Simulation summary

α-cristobalite SiO2(101) with 4.9 single silanols per nm², C atom (in C9H23Al2O2; bonded to 3 H and C; one of 4 alike) of the adsorbed product of the step O-SiMe3* + [AlMe2(OiPr)]2 → O-Al2Me3(OiPr)2* + SiMe4 (earlier: SiMe3(NMe2) binds at O-H and loses NMe2 as HNMe2), coverage 0.61 per nm²
functional: r²SCAN ΔSCF on r²SCAN+rVV10 geometries
remark: its lab check passed, but had no case like this; the product may have lower forms
C 1s XPS binding energy referred to the vacuum level of the surface before adsorption and calibrated to a single measured peak: 290.37 eV

bare Mo(110), C atom (in C2H6N; bonded to 3 H and N; one of 2 alike) of the adsorbed product of the step Hf(NMe2)4 → Hf(NMe2)3* + NMe2*, coverage 0.89 per nm²
functional: RPBE ΔSCF on r²SCAN+rVV10 geometries
remark: its lab check passed, but had no case like this; the product may have lower forms
C 1s core-electron binding energy (CEBE) from EF on a scale anchored to one measured line: 285.40 eV